First-principles data

Task: estimate the r²SCAN result for Cu2Ge2O5 [Cmmm].
Answer: density 5.49 g/cm³, energy above competing phases 132 meV/atom and cohesive energy 4.56 eV/atom

Task: estimate the r2SCAN+rVV10 result for V3Sb4 [C2/m].
Answer: density 6.77 g/cm³, cohesive energy 3.89 eV/atom and states at Fermi level 0.276 per eV per atom

Task: estimate the r²SCAN result for BiV5Zr3 [Ama2].
Answer: energy of formation -0.05 eV/atom

Q: What does r²SCAN give for K2Mn3AlGe4 [P4/nmm]?
A: The bulk modulus is 51 GPa.

Task: estimate the r²SCAN result for InOs3Ta2 [P-3m1].
Answer: shear modulus 51 GPa and Young's modulus 144 GPa

Q: What does GGA-PBEsol give for Sn2Cr6YGe4 [P6/mmm]?
A: The bulk modulus is 168 GPa.

Q: What does r²SCAN give for gadolinium monoxide (GdO) [P21/m]?
A: The largest atomic moment is 6.90 μB, the magnetisation is 0.00 T, the size of the spin polarisation at Fermi level is 0.00 % and the lead of parallel spins over the best other order is -23 meV per magnetic atom.

Q: What does r2SCAN+U give for AgVP2O7 [P21/c]?
A: The gain of a spin spiral over the lowest collinear order is 0.0 meV per magnetic atom, the share of a twist's cost that competing couplings take away is 0.00 %, the angle from collinear of the spiral's nearest spins that turn is 0.00 ° and the twist of the spin spiral is 0 ° per nm.

Q: What does r²SCAN give for Gd2Sr2O5 [R3m]?
A: The largest atomic moment is 6.88 μB, the magnetisation is 0.00 T and the lead of parallel spins over the best other order is -2 meV per magnetic atom.

Q: What does r²SCAN give for Cr2BC [Cmcm]?
A: The largest atomic moment is 1.51 μB, the magnetisation is 0.00 T, the size of the spin polarisation at Fermi level is 0.00 % and the lead of parallel spins over the best other order is -9.1 meV per magnetic atom.

Q: What does r2SCAN+rVV10 give for Zn4P2S (100) [P42/nmc]?
A: The surface energy is 0.82 J/m2.

Task: estimate the r2SCAN+U+rVV10 result for FeOBr [Pca21].
Answer: bulk modulus 18 GPa